Computed values

Q: What does rev-vdW-DF2 give for an ordered monolayer of the phosphonic acid C7H9O3P (R-PO(OH)2 → RPO3H* + ½ H2, R = benzyl) on Al(111) (clean surface) (surface density 4.84 molecules per nm², 2 in each cell) (remark: this kind of calculation missed its lab check; such tilts were far too large)?
A: The tail tilt ⟨θ⟩ from the surface normal is 27 degrees.

Q: What does rev-vdW-DF2 give for an ordered monolayer of the carboxylic acid C13H10O2 (R-COOH → RCOO* + H*, R = biphenyl-4-yl, H* on a surface anion) on clean monoclinic HfO2(001) (surface density 3.79 molecules per nm², 2 in each cell) (remark: this kind of calculation missed its lab check; such tilts were far too large; includes a rearrangement of the surface)?
A: The tail tilt ⟨θ⟩ from the surface normal is 23 degrees.

Task: estimate the rev-vdW-DF2 result for an ordered monolayer of the phosphonic acid C6H2F5O3P (R-PO(OH)2 → RPO3H* + H*, R = pentafluorophenyl, H* on a surface anion) on bare SnO2(110) in the rutile structure (surface density 3.11 molecules per nm², 2 in each cell) (remark: this kind of calculation missed its lab check; sensitive to the slab's thickness; such tilts were far too large; protons moved, so the layer isn't quite the equation's product).
Answer: tail tilt ⟨θ⟩ from the surface normal 38 degrees

Q: What does rev-vdW-DF2 give for an ordered monolayer of the phosphonic acid C6H6F9O3P (R-PO(OH)2 → RPO3H* + H*, R = 1H,1H,2H,2H-perfluorohexyl, H* on a surface anion) on clean monoclinic WO3(001) (surface density 3.69 molecules per nm², 2 in each cell) (remark: this kind of calculation missed its lab check; such tilts were far too large; protons moved, so the layer isn't quite the equation's product)?
A: The tail tilt ⟨θ⟩ from the surface normal is 20 degrees.

Task: estimate the rev-vdW-DF2 result for an ordered monolayer of the alcohol C8H18O (R-OH → RO* + ½ H2, R = octyl) on bare TiN(100) (4.48 molecules per nm², 2 per cell) (remark: this kind of calculation missed its lab check; such tilts were far too large).
Answer: tail tilt ⟨θ⟩ from the surface normal 41 degrees

Q: What does rev-vdW-DF2 give for an ordered monolayer of the amine C8H19N (R-NH2 → RNH2*, R = octyl) on bare Ni(111) (5.5 molecules per nm², 2 per cell) (remark: this kind of calculation missed its lab check; such tilts were far too large; not every molecule is bonded to the surface)?
A: The tail tilt ⟨θ⟩ from the surface normal is 23 degrees.

Q: What does rev-vdW-DF2 give for an ordered monolayer of the carboxylic acid C19H38O2 (R-COOH → RCOO* + ½ H2, R = octadecyl) on bare CoSi2(111), ending in a Si-Co-Si trilayer (surface density 3.28 molecules per nm², 2 in each cell) (remark: this kind of calculation missed its lab check; such tilts were far too large)?
A: The tail tilt ⟨θ⟩ from the surface normal is 55 degrees.

Task: estimate the rev-vdW-DF2 result for an ordered monolayer of the phosphonic acid C6H7O3P (R-PO(OH)2 → RPO3H* + ½ H2, R = phenyl) on unpassivated tetragonal W2N(001) slab with the β-Mo2N structure (surface density 3.64 molecules per nm², 2 in each cell) (remark: this kind of calculation missed its lab check; such tilts were far too large).
Answer: tail tilt ⟨θ⟩ from the surface normal 26.5 degrees

Q: What does rev-vdW-DF2 give for an ordered monolayer of the silanetriol C6H3F5O3Si (O-H* + R-Si(OH)3 → O-Si(OH)2R* + H2O, R = pentafluorophenyl) on 4H-SiC(0001) surface with 1 ML OH (one per outermost Si atom) (surface density 3.49 molecules per nm², 2 in each cell) (remark: this kind of calculation missed its lab check; on the hexagonally stacked one of this polytype's two terraces; such tilts were far too large; the silanes aren't cross-linked)?
A: The tail tilt ⟨θ⟩ from the surface normal is 33.5 degrees.

Q: What does rev-vdW-DF2 give for an ordered monolayer of the thiol C4H10S (R-SH → RS* + H*, R = butyl, H* on a surface anion) on pristine (0001) surface of hexagonal La2O3 (surface density 2.99 molecules per nm², 2 in each cell) (remark: this kind of calculation missed its lab check; such tilts were far too large; includes a rearrangement of the surface)?
A: The tail tilt ⟨θ⟩ from the surface normal is 80 degrees.

Task: estimate the rev-vdW-DF2 result for an ordered monolayer of the carboxylic acid C7H6O2 (R-COOH → RCOO* + ½ H2, R = phenyl) on Ag(111) (clean surface) (surface density 3.97 molecules per nm², 2 in each cell) (remark: this kind of calculation missed its lab check; such tilts were far too large).
Answer: tail tilt ⟨θ⟩ from the surface normal 20 degrees

Task: estimate the rev-vdW-DF2 result for an ordered monolayer of the carboxylic acid C8H8O2 (R-COOH → RCOO* + ½ H2, R = benzyl) on Ir(111) (clean surface) (surface density 5.24 molecules per nm², 2 in each cell) (remark: this kind of calculation missed its lab check; such tilts were far too large).
Answer: tail tilt ⟨θ⟩ from the surface normal 37.5 degrees

Q: What does rev-vdW-DF2 give for an ordered monolayer of the carboxylic acid C7H6O2 (R-COOH → RCOO* + ½ H2, R = phenyl) on bare NiAl(110) (4.33 molecules per nm², 2 per cell) (remark: this kind of calculation missed its lab check; such tilts were far too large)?
A: The tail tilt ⟨θ⟩ from the surface normal is 12 degrees.

Q: What does rev-vdW-DF2 give for an ordered monolayer of C6H6O (R-OH → RO* + H*, R = phenyl, H* on a surface anion) on bare wurtzite ZnO(10-10) (3.98 molecules per nm², 2 per cell) (remark: this kind of calculation missed its lab check; such tilts were far too large)?
A: The tail tilt ⟨θ⟩ from the surface normal is 47 degrees.

Task: estimate the rev-vdW-DF2 result for an ordered monolayer of the phosphonic acid C6H7O3P (R-PO(OH)2 → RPO3* + H2, R = phenyl) on uncoated RuAl(110) substrate (surface density 3.19 molecules per nm², 2 in each cell) (remark: this kind of calculation missed its lab check; r2SCAN+rVV10's magnetism here may be an artefact; such tilts were far too large; the molecules pull a cation off the surface, and may etch it).
Answer: tail tilt ⟨θ⟩ from the surface normal 34.5 degrees